DFT results

Compound; Case; Functional; Length of the In–O bond to the leaving group [Å]; Absolute value of the imaginary frequency [cm⁻¹]
the third transition state in the aqueous cleavage of the In-O bond of In(OH)2(H2O)-OIn(OH)2(H2O) (a cluster model of In2O3) by two HF; "3 further explicit waters, etchant at 1 mol/L, its parts already together, a path on which the metal first binds the new group; at this point: In-O breaks"; B3LYP-D4/C-PCM; 3.208; 90
the third transition state in the aqueous cleavage of the In-O bond of In(OH)F(H2O)-OIn(OH)2(H2O) (a cluster model of In2O3) by HF2⁻; "3 further explicit waters, etchant at 1 mol/L, a path on which the metal first binds the new group; at this point: In-O breaks"; B3LYP-D4/C-PCM; 3.161; 68